DFT results

DFT (r2SCAN) run on low-density amorphous structure of InGaZnO4 at 4.75 grams per cubic centimetre, H atom (of a hydroxyl; nearest O at 0.967 and 2.21 Å; its O has Zn at 2.12 Å (which has 3 O), In at 2.18 Å (5 O), In at 2.32 Å (5 O)) at interstitial H (charge -1; as a hydroxyl; nearest metals In at 2.5 Å, Zn at 2.6 Å, In at 2.8 Å, Zn at 2.8 Å and Zn at 2.8 Å) (remark: such values missed their lab check, which had only other elements; a learned potential made the glass; metals trap two of the electrons, and in HSE06 such forms are almost never as stable as charge +1; includes a lasting rearrangement of the glass) finished: ²H QCC (C_Q) = 0.299 MHz, EFG asymmetry parameter η = 0.01